Simulation summary

With r2SCAN+rVV10, we obtain for In$_{3}$IBr$_{2}$ in I4/mmm an avg. Bader charge (In) of 0.68 e, an avg. Bader charge (I) of -0.61 e and an avg. Bader charge (Br) of -0.72 e.
With r²SCAN, we obtain for TiRh4Ga3 in P4/mmm an avg. Bader charge (Ti) of 1.54 e, an avg. Bader charge (Rh) of -0.80 e and an avg. Bader charge (Ga) of 0.55 e.
Calculations on Ti2Pt9Sn in P4/mmm with r²SCAN yield an avg. Bader charge (Ti) of 1.71 e, an avg. Bader charge (Pt) of -0.51 e and an avg. Bader charge (Sn) of 1.17 e.
Calculations on C10H12AgN7O3 in P-1 with r2SCAN+rVV10 yield an avg. Bader charge (Ag) of 0.63 e, an avg. Bader charge (C) of 0.62 e, an avg. Bader charge (O) of -0.58 e, an avg. Bader charge (N) of -0.98 e and an avg. Bader charge (H) of 0.15 e.
With r²SCAN, we obtain for AgCr2PaO8 in I-4m2 an avg. Bader charge (Ag) of 0.88 e, an avg. Bader charge (Cr) of 2.10 e, an avg. Bader charge (Pa) of 3.03 e and an avg. Bader charge (O) of -1.01 e.
Calculations on Ca$_{2}$PtIn in Amm2 with r²SCAN yield an avg. Bader charge (Ca) of 1.36 e, an avg. Bader charge (Pt) of -1.87 e and an avg. Bader charge (In) of -0.86 e.
With r²SCAN, we obtain for perovskite LaZrO$_{2}$N an avg. Bader charge (La) of 2.03 e, an avg. Bader charge (Zr) of 2.53 e, an avg. Bader charge (O) of -1.40 e and an avg. Bader charge (N) of -1.77 e.
With r²SCAN, we obtain for AcPd3Au2 in P6/mmm an avg. Bader charge (Ac) of 1.91 e, an avg. Bader charge (Pd) of -0.29 e and an avg. Bader charge (Au) of -0.52 e.